{"compound": "Co2Si2Zr", "space_group": "I4/mmm", "method": "v2-sregTM", "D(E) averaged from about 0.4 eV below to about 0.4 eV above EF [states/eV per atom]": 0.531}
{"compound": "Ge3Se4TeY8", "space_group": "R-3m", "system": "I incorporated on the Se sublattice (site 1 of 2), 1 out of 8", "method": "DFT-LDA", "D(E) averaged from about 0.4 eV below to about 0.4 eV above EF [states/eV per atom]": 0.299}
{"compound": "Mo3S4Se4Sn", "space_group": "P3m1", "method": "r2SCAN+rVV10", "D(E) averaged from about 0.4 eV below to about 0.4 eV above EF [states/eV per atom]": 0.136}
{"compound": "Al3Ni2Pt", "space_group": "Pmmm", "system": "Si incorporated on the Al sublattice (next to 6 Al, 6 Ni and 2 Pt), 1 out of 12", "method": "HISS", "D(E) averaged from about 0.4 eV below to about 0.4 eV above EF [states/eV per atom]": 0.266}
{"compound": "Cu3Sn", "space_group": "P63/mmc", "system": "Sc incorporated on the Sn sublattice, 1 out of 6", "method": "r2SCAN meta-GGA", "D(E) averaged from about 0.4 eV below to about 0.4 eV above EF [states/eV per atom]": 0.299}
{"compound": "Al11Hf5", "space_group": "P4mm", "system": "neutral interstitial H atom, 32 atoms/cell", "method": "DFT (PBEsol)", "D(E) averaged from about 0.4 eV below to about 0.4 eV above EF [states/eV per atom]": 0.354}
{"compound": "rock-salt HfC", "space_group": "Fm-3m", "method": "vdW-DF-C09", "D(E) averaged from about 0.4 eV below to about 0.4 eV above EF [states/eV per atom]": 0.142}
{"compound": "NbNi2Si2", "space_group": "I4/mmm", "method": "DFT-LDA", "D(E) averaged from about 0.4 eV below to about 0.4 eV above EF [states/eV per atom]": 0.579}
{"compound": "HfPt7", "space_group": "C2/m", "system": "neutral Hf vacancy, 32 atoms/cell", "method": "DFT (PBEsol)", "D(E) averaged from about 0.4 eV below to about 0.4 eV above EF [states/eV per atom]": 0.916}
{"compound": "InGaP2", "space_group": "P4/mmm", "method": "r2SCAN meta-GGA", "D(E) averaged from about 0.4 eV below to about 0.4 eV above EF [states/eV per atom]": 0.434, "E_mix (ref. InP and GaP, both Fm-3m) [meV atom⁻¹]": 52.00}
{"compound": "AlCu2Ti", "space_group": "P63/mmc", "system": "Fe incorporated on the Cu sublattice, 1 out of 16", "method": "HSE06 hybrid DFT", "remark": "doubtful: the average over energy may be far from the value at the Fermi level itself, and can even change the other way", "D(E) averaged from about 0.4 eV below to about 0.4 eV above EF [states/eV per atom]": 0.320}
{"compound": "MgNiPt2", "space_group": "P4/mmm", "system": "neutral Ni on the Pt site, 32 atoms/cell", "method": "r2SCAN meta-GGA", "D(E) averaged from about 0.4 eV below to about 0.4 eV above EF [states/eV per atom]": 0.640, "spin polarisation near the Fermi level [%]": -44.88, "total spin magnetic moment of the cell [μB]": 10.11, "maximum spin magnetic moment on a single atom [μB]": 0.881}
{"compound": "AgHgIn2Pd4Sc8", "space_group": "P2/m", "method": "SOGGA", "D(E) averaged from about 0.4 eV below to about 0.4 eV above EF [states/eV per atom]": 0.828, "E_mix (ref. Sc4Pd2AgIn and Sc4Pd2HgIn, both R-3m) [meV atom⁻¹]": 0.162}
{"compound": "Co2FeSi", "space_group": "Fm-3m", "system": "Sb substituting for Si, 1 in 8", "method": "DFT (PBEsol)", "D(E) averaged from about 0.4 eV below to about 0.4 eV above EF [states/eV per atom]": 1.082, "total spin magnetic moment of the cell [μB]": 42.59, "maximum spin magnetic moment on a single atom [μB]": 2.712}
{"compound": "Mg5PdZn2", "space_group": "Fmmm", "method": "optB88-vdW", "D(E) averaged from about 0.4 eV below to about 0.4 eV above EF [states/eV per atom]": 0.308}
{"compound": "ordered Hf0.5Zr0.5N", "space_group": "P-6m2", "system": "neutral Hf vacancy, 48 atoms/cell", "method": "mBEEF", "D(E) averaged from about 0.4 eV below to about 0.4 eV above EF [states/eV per atom]": 0.252}